compound & space group & system & method & remark & result \\
\hline
Sm3OsO7 & Cmcm & - & DFT-r2SCAN & has imaginary modes & largest imaginary phonon frequency -45 cm⁻¹; highest phonon frequency ω_max 822 cm⁻¹ \\
monoclinic Al(TeO3)F & P21/c & free carriers (electrons) & HSE06+SOC & - & peak thermoelectric power factor per relaxation time at 300 K 13 ×10¹⁰ W/(m K² s); peak thermoelectric power factor per relaxation time at 600 K 24 ×10¹⁰ W/(m K² s); peak thermoelectric power factor per relaxation time at 900 K 31 ×10¹⁰ W/(m K² s) \\